DFT results

Formula; Space group; measured; Functional; Remark; Energy of formation [eV per atom]
Ga₆Al₂N₇P; P3m1, trigonal; -; rMS-RPBEl; doubtful: it includes the strain energy of another functional's geometry; -0.45
Sc₃Pd₂Al₄; P6̄, hexagonal; -; MS-PBEl; doubtful: it includes the strain energy of another functional's geometry; -0.79
Ni₅Ga₂Si; I4/mmm, tetragonal; -; HSE06; doubtful: it includes the strain energy of another functional's geometry; -0.36
Al8P5As3; Cm; -; HSE06; -; -0.69
ordered PbCdSn₂Te₃.₅S₀.₅; Cm, monoclinic; -; PBEsol; -; -0.30
Cs2SCl4Br2; I4/mmm; -; HSE06; -; -1.00
Cu₄PbGeS₄Se₂; Cm, monoclinic; -; PET-OMat-S (machine-learned potential); -; -0.26
Ti6GeSi2; P-62m; -; r2SCAN; -; -0.70
TaMn₃Ni₁₂; P4/mmm, tetragonal; -; PBEsol; -; -0.16
Hf₂TiSnS₆Se₂; Cm, monoclinic; -; rev-vdW-DF2; -; -1.22
ScAl2Si2; P-3m1; -; LDA; -; -0.34
CsNaPo; P4/nmm, tetragonal; -; PET-MAD-S 1.6 (machine-learned potential); -; -1.11
PtSbAs; P2₁3, cubic; -; revTPSS; doubtful: it includes the strain energy of another functional's geometry; -0.47
ordered TiMoSe₃.₅Te₀.₅; Pm, monoclinic; -; MACE-MPA-0 (machine-learned potential); doubtful: it includes the strain energy of another functional's geometry; -0.74
InSnI3; C2/m; -; LDA; doubtful: it includes the strain energy of another functional's geometry; -0.79
Fe₂Co₂Ni₅Au₃; Cm, monoclinic; -; r2SCAN; -; 0.05
Y₃Pt₂AgIn₃; P6̄2m, hexagonal; -; HSE06; doubtful: it includes the strain energy of another functional's geometry; -0.97
Zr8Cu2GaPd; P422; -; r2SCAN; -; -0.30
AuSnSb₂; I4̄2d, tetragonal; -; PET-MAD-S 1.6 (machine-learned potential); -; 0.02
Zr₂TiCu; P4/mmm, tetragonal; -; r2SCAN+D3(BJ)-ATM; -; -0.07
Ga8Se5S3; P3m1; -; PBEsol+D3(BJ); doubtful: it includes the strain energy of another functional's geometry; -0.59
ScRu₂Bi; Fm3̄m, cubic; -; rev-vdW-DF2; doubtful: it includes the strain energy of another functional's geometry; -0.27
ScAgHfS₄; Imma, orthorhombic; -; r2SCAN; -; -1.64
PdGaAl; I4mm, tetragonal; -; HSE06; doubtful: it includes the strain energy of another functional's geometry; -0.63
Ti₂MoSb; P4/mmm, tetragonal; -; r2SCAN; -; -0.37
HfTi2CrC4; C2/m; -; LDA; doubtful: it includes the strain energy of another functional's geometry; -0.65
HfTa4Si3; I4/mcm; -; r2SCAN+SOC; doubtful: it includes the strain energy of another functional's geometry; -0.58
LiAlSi₂O₆; C2/c, monoclinic; formation enthalpy = -3046 kJ/mol (α-spodumene, 298 K); PBEsol; -; -2.86
K₃AgAu₂As₂; C2/m, monoclinic; -; LAK; -; -0.58
La₄Lu₂IrTe₂; Amm2, orthorhombic; -; MACE-MPA-0 (machine-learned potential); -; -0.80
Ag₁₂Sn₃Sb; Fmm2, orthorhombic; -; r2SCAN; -; 0.02
Sr₃SSe₂; Immm, orthorhombic; -; HSE06; -; -2.27